Q: What does r2SCAN give for a neutral Zr-on-Hf antisite defect in HfZr₃CN₃ (P4mm) (supercell of 32 atoms)?
A: The DOS near EF (about ±0.4 eV) is 0.283 states/eV per atom.

Q: What does r2SCAN+SOC give for SrAu₂Sn₂(100) surface (P2₁/m) (film thickness 9.5 Å) (remark: doubtful: it includes the strain energy of another functional's geometry)?
A: The surface energy per unit area is 0.67 J/m².